Task: estimate the WC result for lithium copper antimonide (Li2CuSb) (F-43m).
Answer: calculated smallest direct gap 0.977 eV